BiTeSeCl4 [P-1] was studied in PET-OMat-S (machine-learned potential) (remark: doubtful: it includes the strain energy of another functional's geometry), where its enthalpy of mixing ΔH_mix from the P-1 end members BiTe2Cl4 and BiSe2Cl4 equals -20.24 meV/atom. Within rMS-RPBEl, a neutral Zr vacancy (8-fold site) in Zr5In3 [P63/mcm] (32-atom cell, Zr-rich) (remark: doubtful: it includes the strain energy of another functional's geometry) is found to have an E_f of 2.50 eV. Nb4W2Co8CuAg [Fmmm] was studied in DFT (r2SCAN), where its formation energy equals 0.20 eV atom⁻¹. Cs2GeBr6 [Fm-3m, no. 225] was studied in hybrid DFT (HSE06), where its formation energy equals -1.28 eV atom⁻¹. Within DFT-PBEsol, a (11-20)-oriented surface of ordered Mg2IrGe0.5Si0.5 [P-6m2, no. 187] (8.4-Å-thick slab) is found to have a work function Φ of 4.20 eV. Measurements on KAs2 (phase not stated) find a formation enthalpy of -127.2 kJ/mol (298 K). KAs2 [C2/m] was studied in TM (remark: doubtful: it includes the strain energy of another functional's geometry), where its formation energy equals -0.38 eV atom⁻¹. Within TASK, a neutral vacancy on the Sr sublattice (V_Sr) in Sr3Ta4O12 [Im-3, no. 204] (38-site supercell) is found to have an electronic density of states near the Fermi level (within about 0.4 eV) of 0.143 states/eV per atom. Within r2SCAN+D3(BJ), a free-standing 2D crystal of TiS5 [Cmcm, no. 63] (layer count 1) is found to have a ⟨dNN⟩ of 2.251 Å, a thickness d from the bottommost to the topmost atom of 4.792 Å, a unit cell dimension a of 3.351 Å and a length of lattice vector b of 11.33 Å.